Computed values

* tetragonal CeC₂(110) surface, 13.1 Å thick layer: r2SCAN+D4 (remark: doubtful: the average over energy may be far from the value at the Fermi level itself, and can even change the other way) electronic DOS in a window of about ±0.2 eV centered on the Fermi energy 1.675 states/eV per atom
* Nb₄VSn₂ [R-3m, rhombohedral]: r2SCAN electronic DOS in a window of about ±0.2 eV centered on the Fermi energy 0.579 states/eV per atom, spin polarization near the Fermi level 35.66 %, max. atomic spin moment ms 1.701 μB
* Sn₅Te₇ [P-3m1, trigonal], Br-for-Te substitution (site 1 of 4), 1/21 substitution: r2SCAN (remark: doubtful: it includes the strain energy of another functional's geometry) substitution energy -0.87 eV
* V12Al3Ge [Pmmm], neutral V vacancy (site 3 of 5), 32-atom cell: HISS electronic DOS in a window of about ±0.4 eV centered on the Fermi energy 0.760 states/eV per atom
* SrBe2N2 [I4/mcm]: HSE12 computed energy gap 3.44 eV
* Mg2Ga2S5 [P-3m1], sheet, 2 layers: HSE06+D3 computed energy gap 2.49 eV
* CuSbSnS4 [Imma], Pb substituting for Sb, 1 in 4: HSE06 electronic DOS in a window of about ±0.4 eV centered on the Fermi energy 0.176 states/eV per atom
* Ca₂PtP(010) surface [Amm2, orthorhombic], 4.3 Å thick layer: r2SCAN+SOC computed energy gap 0.00 eV
* wurtzite-stannite Cu₂CdSiSe₄, C-for-Se substitution (site 2 of 3), 1/16 substitution: r2SCAN max. atomic spin moment ms 0.008 μB
* ordered AlP₀.₅As₀.₂₅Sb₀.₂₅(11-20) surface [P3m1, trigonal], 8.0 Å thick layer: r2SCAN+rVV10 valence band maximum below the vacuum level 5.41 eV
* Rb₃K₂CuSb₂ [R-3m, rhombohedral], Ba-for-Rb substitution (next to 3 Cu, 4 K, 4 Rb and 3 Sb), 1/12 substitution: PBEsol (remark: doubtful) substitution energy 0.22 eV
* wadsleyite-type Zn₂SiO₄, As-for-Zn substitution (site 2 of 3), 1/8 substitution: HSE06 (remark: doubtful: it includes the strain energy of another functional's geometry) substitution energy 4.81 eV
* Sc2FeAg [P4/mmm], (110) surface, 4.4 Å film: LDA (remark: doubtful) E_surf 1.45 J/m²
* Ta3W3Al2 [R32]: r2SCAN a-axis length 7.191 Å, lattice constant c 8.759 Å, ρ 14.58 g cm⁻³, mean NN distance 2.609 Å, average distance from Ta to its 14 nearest neighbors 2.952 Å
* SbTeBr [P3m1, trigonal], ultrathin sheet, N = 2 layers: LDA (remark: doubtful) E_vac − E_CBM 5.62 eV
* CaSn₂S₃(110) surface [I4/mmm, tetragonal], 5.7 Å thick layer: HSE06 (remark: doubtful: the reference from which the result counts may be unsound) E_surf 0.10 J/m²